First-principles data

When FeAs (P63/mmc) is calculated with LDA (VWN) (remark: not the ground state), the density of states within about 0.2 eV of the Fermi level is 0.936 states/eV per atom, the mean Fermi velocity is 3.220 10⁵ m/s, the spin polarisation near the Fermi level is -31.40 % and the largest spin moment on one atom is 0.785 μB. Experiment gives FeAs (MnP type, Pnma) an ordered moment of 0.5 μB (for Fe, double helix magnetic order).
We ran DFT-HSE06 on Cd2RhAl3 (R-3m, No. 166) (P = 10 GPa) and found that its density of states within about 0.2 eV of the Fermi level is 0.224 states/eV per atom, its shear modulus (Hill average) is 66.68 GPa, its Young's modulus (Hill average) is 173.6 GPa, its elastic constant C11 is 214.5 GPa, its elastic constant C12 is 86.78 GPa and its elastic constant C13 is 109.6 GPa.
We ran DFT-r2SCAN on Sc4CoCu3 (Pmm2, No. 25) and found that its density of states within about 0.2 eV of the Fermi level is 0.696 states/eV per atom.
When WPt4Ag3 (I4/mmm, No. 139) is calculated with DFT-r2SCAN, the density of states within about 0.2 eV of the Fermi level is 0.469 states/eV per atom.
We ran DFT (LDA) on MnCuSn (I4mm) (at 8 GPa) and found that its density of states within about 0.2 eV of the Fermi level is 0.883 states/eV per atom, its mean Fermi velocity is 2.619 10⁵ m/s, its spin polarisation near the Fermi level is -52.15 % and its largest spin moment on one atom is 2.651 μB.
When Mn4NiC2As (P-6m2, No. 187) is calculated with DFT (LDA), the density of states within about 0.2 eV of the Fermi level is 0.836 states/eV per atom, the spin polarisation near the Fermi level is 1.35 % and the largest spin moment on one atom is 1.866 μB.
When IrMgIn3 (Pm-3m) is calculated with AM05, the density of states within about 0.2 eV of the Fermi level is 0.451 states/eV per atom.
We ran DFT-r2SCAN on NbW3Mo (Fmm2, No. 42) (P = 6 GPa) and found that its density of states within about 0.2 eV of the Fermi level is 0.410 states/eV per atom.
When MnPt6In (P4/mmm) (+3.6% shear strain between [110] and [001]) is calculated with DFT-r2SCAN, the density of states within about 0.2 eV of the Fermi level is 0.745 states/eV per atom, the spin polarisation near the Fermi level is 13.81 %, the largest spin moment on one atom is 4.045 μB, the energy relative to the unstrained cell is 5.569 meV/atom and the shear stress is 3.167 GPa.
We ran rVV10 on Hf3AuN (Pm-3m, No. 221) and found that its density of states within about 0.2 eV of the Fermi level is 0.561 states/eV per atom, its shear modulus (Hill average) is 80.60 GPa, its Young's modulus (Hill average) is 208.8 GPa, its elastic constant C11 is 311.4 GPa, its elastic constant C12 is 99.23 GPa and its elastic constant C44 is 66.99 GPa.
When HfMo3N4 (C2/m, No. 12) (-3% strain along [001], no Poisson relaxation) is calculated with DFT-r2SCAN, the density of states within about 0.2 eV of the Fermi level is 0.322 states/eV per atom, the energy relative to the unstrained cell is 16.36 meV/atom and the uniaxial stress, positive in tension is -16.92 GPa.
When Ag3Ru4 (R-3m) is calculated with DFT-PBEsol, the density of states within about 0.2 eV of the Fermi level is 0.964 states/eV per atom.
When Au2Al3 (P-3m1, No. 164) is calculated with sX-LDA, the density of states within about 0.2 eV of the Fermi level is 0.268 states/eV per atom.
When ScTa6Nb2 (P-3m1, No. 164) (-1% axial strain in the [11-20] direction) is calculated with DFT-r2SCAN, the density of states within about 0.2 eV of the Fermi level is 1.126 states/eV per atom, the energy relative to the unstrained cell is 0.674 meV/atom and the uniaxial stress, positive in tension is -1.143 GPa.
When Sm2ZnSi (P4/mmm, No. 123) is calculated with DFT (LDA) (remark: doubtful), the density of states within about 0.2 eV of the Fermi level is 5.457 states/eV per atom.
When Sc3NiZn2 (P-3m1, No. 164) (P = 12 GPa) is calculated with DFT (LDA), the density of states within about 0.2 eV of the Fermi level is 0.672 states/eV per atom.
When ScMnPt2 (P4/mmm, No. 123) ((001)-plane biaxial strain: -1.2%) is calculated with WC, the density of states within about 0.2 eV of the Fermi level is 0.427 states/eV per atom, the mean Fermi velocity is 4.234 10⁵ m/s, the spin polarisation near the Fermi level is -80.47 %, the largest spin moment on one atom is 3.434 μB, the magnetocrystalline anisotropy (positive for an easy axis) is 0.445 meV/atom and the magnetocrystalline anisotropy per volume (positive for an easy axis) is 4.665 MJ/m³.
We ran DFT-r2SCAN on Ca2Sn4BiSb3 (Pm, No. 6) and found that its density of states within about 0.2 eV of the Fermi level is 0.336 states/eV per atom.
We ran r²SCAN+rVV10 on HfTi2Cr2N5 (R3m, No. 160) and found that its density of states within about 0.2 eV of the Fermi level is 0.260 states/eV per atom, its spin polarisation near the Fermi level is -13.24 % and its largest spin moment on one atom is 2.514 μB.
We ran DFT-PBEsol on Ti2C (P-3m1) and found that its density of states within about 0.2 eV of the Fermi level is 0.761 states/eV per atom and its mean Fermi velocity is 2.428 10⁵ m/s.
When indium bismuthide (P4/nmm, No. 129) ((100)-plane biaxial strain: +1.5%) is calculated with PBEsol+D3(BJ), the density of states within about 0.2 eV of the Fermi level is 0.282 states/eV per atom and the mean Fermi velocity is 6.612 10⁵ m/s.
We ran AM05 on KScRu2O6 (P4/mmm, No. 123) (P = 3 GPa) and found that its density of states within about 0.2 eV of the Fermi level is 0.588 states/eV per atom.
We ran DFT-PBEsol on ordered Ti0.25Zr0.75Rh (Pmmm, No. 47) (keeping the TiZr3Co4 lattice) and found that its density of states within about 0.2 eV of the Fermi level is 0.960 states/eV per atom.
When CoAl6Ge2 (P-6) is calculated with SCAN, the density of states within about 0.2 eV of the Fermi level is 0.307 states/eV per atom.